## wurtzite AlN (P63mc), +4.5% shear strain between [1-100] and [11-20]
hybrid DFT (HSE06) results
calculated band gap: 5.6 eV
observed: unstrained AlN (2H, P63mc): band gap 6.2 eV (direct)